DFT results

Calculations on Co2InSb [P21] with GGA-PBE yield a net spin moment of 0.37 μ_B/atom. With GGA-PBEsol, we obtain for CuCo2Ni [Pmm2] a net spin moment of 1.00 μ_B/atom. With PBE+U, we obtain for Li2MnF4 [Cmmm] (+1% (001) biaxial strain) a net spin moment of 0.71 μ_B/atom. Experiment gives unstrained FeB (Pnma) a saturation moment per atom of 0.56 μB (extrapolated to 0 K). Calculations on beta-FeB [Pnma] (+2.4% biaxial strain in the (001) plane) with GGA-PBE yield a net spin moment of 0.60 μ_B/atom. Calculations on Fe3PtNi2 [C2/m] (+2% (001) biaxial strain) with GGA-PBE yield a net spin moment of 1.63 μ_B/atom. With PBE+U, we obtain for Pb2NiGe2O7 [P21212] a net spin moment of 0.17 μ_B/atom. Calculations on MoMnPb4 [P6_222] with GGA-PBE yield a net spin moment of 0.18 μ_B/atom. With GGA-PBEsol, we obtain for Mn3AuZn2 [Cmmm] (uniaxial strain ε = -0.8% along [001]) a net spin moment of 1.63 μ_B/atom.